{"formula": "monoclinic Mo1 N1 Ti1", "sg": "P2₁/c", "xc": "DFT-PBE", "incompressibility [GPa]": 203}